Simulation summary

r²SCAN+SOC run on ordered Sn₀.₂₅Ge₀.₇₅ (R3̄, No. 148), (112̄0) facet, 5.2 Å film (remark: doubtful: it includes the strain energy of another functional's geometry) finished: surface energy = 0.63 J/m²
DFT-LDA run on MgGeP₂ (I4̄2d, No. 122), Pd replacing Ge (Pd_Ge), 1 in 10 (remark: doubtful: it includes the strain energy of another functional's geometry) finished: substitution energy = 1.67 eV
GGA-PBEsol run on La2Y3 (R-3m), (0001) surface, 14.5 Å film finished: surface energy = 1.07 J/m²
GGA-PBEsol run on FeCo5Ga4 (P4/mmm), (110) surface, 6.0 Å film finished: magnetic moment = 0.55 μB per atom
HSE run on NbPt₂ (Immm, No. 71), Ni replacing Pt (Ni_Pt), 1 in 18 finished: density of states within about 0.4 eV of the Fermi level = 0.447 states/eV per atom
r²SCAN run on ZrNbCAs (P-3m1), neutral As-on-C antisite (next to 6 Zr), 32-atom cell finished: density of states within about 0.4 eV of the Fermi level = 0.249 states/eV per atom
BLYP run on ZrTaC₂ (Pmmn, No. 59), (010) facet, 6.8 Å film (remark: doubtful: it includes the strain energy of another functional's geometry) finished: surface energy = 1.03 J/m²
r²SCAN run on hexagonal diamond Si, substitutional Se impurity (Se_Si), 1 in 36 finished: calculated gap between filled and empty levels = 0.043 eV
r²SCAN run on TiMo₂Al (F4̄3m, No. 216) finished: lattice constant a = 6.284 Å
r²SCAN run on TiNb, (110) slab, about 10 Å thick finished: density of states within about 0.2 eV of the Fermi level = 1.494 states/eV per atom
r²SCAN run on HMnNiO₃ (Cmc2₁, No. 36), Au replacing Mn (Au_Mn), 1 in 4 finished: substitution energy = 5.07 eV
GGA-PBEsol run on Ag₂GeS₃ (P2₁/c, No. 14), (010) facet, 9.7 Å film finished: electron affinity = 4.36 eV
r²SCAN run on ZnGa₅O₈ (I4̄m2, No. 119), neutral O vacancy (V_O) (next to 4 Ga), 28-atom cell finished: mean outward shift of the defect site's first shell of neighbours = -0.109 Å, largest shift of a host atom = 0.255 Å
HISS run on KNCO (R3m, No. 160), (112̄0) facet, 6.2 Å film finished: ionization energy = 6.91 eV
r²SCAN run on LaIr₂B₂C (I4/mmm, No. 139) finished: lattice constant a = 3.875 Å, lattice constant c = 10.49 Å, density = 11.74 g/cm³, mean distance to the nearest neighbour = 1.958 Å, shortest distance between two atoms = 1.516 Å
r²SCAN run on La₄Pd₂Ag₅ (P2/m, No. 10), (001) facet, 8.9 Å film finished: work function = 3.71 eV
HSE run on AgMnSe₂ (R3m, No. 160), Ga replacing Mn (Ga_Mn), 1 in 7 (remark: not the ground state) finished: density of states within about 0.4 eV of the Fermi level = 0.232 states/eV per atom, spin polarisation near the Fermi level = 99.29 %, net spin moment of the cell = 24 μB, largest spin moment on one atom = 4.201 μB
r²SCAN+SOC run on TiPt2 (Immm), (010) surface, 7.5 Å film finished: density of states within about 0.2 eV of the Fermi level = 1.079 states/eV per atom
r²SCAN run on Cs₆Fe₂O₅ (Cm, No. 8), Cr replacing Fe (Cr_Fe) (site 1 of 2), 1 in 4 finished: net spin moment of the cell = 2 μB, largest spin moment on one atom = 3.161 μB
GAM run on Y8CTe3S3 (R-3m), Se substituting for S, 1 in 6 finished: density of states within about 0.4 eV of the Fermi level = 0.449 states/eV per atom
r²SCAN run on Ti₆Co₅Cu (Immm, No. 71), (001) facet, 6.3 Å film (remark: doubtful) finished: density of states within about 0.2 eV of the Fermi level = 0.655 states/eV per atom, spin polarisation near the Fermi level = 11.92 %, largest spin moment on one atom = 1.371 μB
vdW-DF-cx run on CdAg₅Al₁₀ (Cm, No. 8), far pair finished: density of states within about 0.4 eV of the Fermi level = 0.342 states/eV per atom
GGA-PBEsol run on V₇Zn (R3̄m, No. 166), neutral vanadium vacancy (Vac_V) (next to 13 V and 1 Zn), 32-atom cell, Zn-rich finished: formation energy = 2.93 eV
DFT-LDA run on K₂MnI₆ (Fm3̄m, No. 225) finished: largest spin moment on one atom = 3.359 μB